crystal	case	functional	remark	harmonic wavenumber [1/cm]
hydroxylated α-cristobalite SiO2(101) (single silanols, 4.9 OH/nm²)	band of the C-C stretch of CH3 bonded to C (mixed with the rock of CH3 bonded to C; the higher in wavenumber of 2 such; one mode per cell) at the reacting site before the step O-Hf(NEtMe)(OH)2* + H2O → O-Hf(OH)3* + HNEtMe (earlier: Hf(NEtMe)4 binds at O-H and loses NEtMe as HNEtMe, then H2O replaces the grafted group's NEtMe with OH, releasing HNEtMe (twice)), cell covering 1.6 square nanometres	rev-vdW-DF2	such values missed their lab check in r2SCAN+rVV10	1043